First-principles data

Compound & Symmetry & Case & Theory & Remark & Mean electron mass [electron masses] \\
\hline
PbBi$_{2}$Po$_{4}$ & R-3m & 2D sheet, 1L & HSE & - & 0.06 \\
KYSiSe4 & P21 & - & r²SCAN & - & 1.04 \\
LaYGa$_{2}$O$_{6}$ & R32 & - & r²SCAN & - & 0.51 \\
Mg$_{2}$SbAsTe$_{4}$Br$_{2}$ & Cm & - & GGA-PBEsol & doubtful & 0.23 \\
Cs2OsO2F4 & C2/m & - & GGA-PBEsol & doubtful & 3.77 \\
CdSnO$_{3}$ & P2$_{1}$/m & - & DFT-LDA & - & 0.19 \\
MgPbSe$_{2}$ & R3m & - & r2SCAN+rVV10 & - & 0.37 \\
NaLiCaMgBr6 & R3 & - & OFR2 & - & 0.35 \\
SrB$_{2}$C$_{2}$ & I4/mcm & - & GAM & - & 1.23 \\
Sr6Se2Te3S & Cm & - & GGA-PBEsol & doubtful: it relaxed to a cell whose proportions differ from the given one's by over 8% & 0.36 \\
ordered BiSbS$_{0.5}$Te$_{2.5}$ & Cm & 2D sheet, 1L & r2SCAN+D3(BJ) & - & 0.12 \\
CsRb$_{2}$Ag$_{3}$P$_{2}$ & R-3m & - & GGA-PBEsol & - & 0.31 \\